Calculated properties

Task: estimate the rev-vdW-DF2 result for the band of the umbrella of CH3 bonded to C (mixed with the wag of CH2 bonded to C and N; 4 modes per cell) at the reacting site after the step Hf(NEtMe)4 → Hf(NEtMe)3* + NEtMe* on clean p(2×2)-reconstructed Ge(100) surface with asymmetric dimers (1.3 nm² cell) (remark: not checked against measurements; the product may have lower forms).
Answer: absolute IR intensity A per cell (E-field perpendicular to the surface) 1.5 km/mol

Q: What does ωB97X-D3(BJ) give for the entrance-channel complex of the gas-phase GaF3 + SiCl4 → GaClF2 + SiCl3F exchange reaction (singlet)?
A: The ΔS(298 K, 1 bar) relative to separated reactants is -131.2 J/(mol K) and the sum of Hirshfeld charges on the atoms of the first reactant is -0.28 e.

Q: What does harmonic transition-state theory on r²SCAN+rVV10//rev-vdW-DF2 give for Al(C2H5)3Cl* → Al(C2H5)3* + Cl*, Al/Cu-terminated θ-CuAl2(101) (remark: the same calculation in rev-vdW-DF2 missed its lab check on barriers; only an estimate, as no saddle converged)?
A: The log10(k_f/s⁻¹) at 200 °C is 9.5, the log10(k_f/s⁻¹) at 300 °C is 10.0, the log10(k_f/s⁻¹) at 400 °C is 10.4 and the log10 of the backward rate constant in site⁻¹ s⁻¹ at 300 °C and unit coverages is 5.3.

Task: estimate the ωB97M-V//ωB97X-D3(BJ) result for the gas-phase dissociation MnCp(CO)(N2)⁻ → MnCp(N2)⁻ (as loosely held pieces) + CO (remark: not checked against measurements; spin-contaminated; a ground state's spin is unsure).
Answer: 0 K dissociation energy 0.67 eV